K3RbF2Cl2 (Pm) by PET-MAD-S 1.6 (machine-learned potential) (remark: doubtful: the cell and its end members may not have kept one structure) -> energy of mixing from Rb2FCl and K2FCl in the Pma2 structure -10.06 meV/atom
KRb3F2Cl2 (Pm) by PET-MAD-S 1.6 (machine-learned potential) (remark: doubtful: the cell and its end members may not have kept one structure) -> energy of mixing from Rb2FCl and K2FCl in the Pma2 structure 12.52 meV/atom